Computed values

At the HSE06 level, the Sc_Hf–Si_Hf center in monoclinic hafnia (space group P2₁/c) (charge 0, spin 1/2, about C1 symmetry, nucleus: Hf with 7 O at 2.05 to 2.24 Å, 3.1 Å from the atom with the most spin) (remark: a lower, rearranged state exists; the isotropic part lacks core polarization) shows an A_iso(¹⁷⁷Hf) of -8.85 MHz and a dipolar ¹⁷⁷Hf hyperfine coupling constant T (A∥ = a_iso + 2T) of -0.43 MHz.
At the PBEsol on HSE06 geometries level, a Hf_Al center in aluminum nitride (AlN) (charge -1, spin 1, about Cs symmetry, nucleus: Hf with 5 N at 2.06 to 2.80 Å, part of the defect and with the most spin) (remark: hardly checked against measurements for such a metal; the ground state is unsure; the orbital term is left out, and may be large; the isotropic part lacks core polarization) shows an A_iso(¹⁷⁷Hf) of 84.7 MHz and a dipolar ¹⁷⁷Hf hyperfine coupling constant T (A∥ = a_iso + 2T) of 11.6 MHz.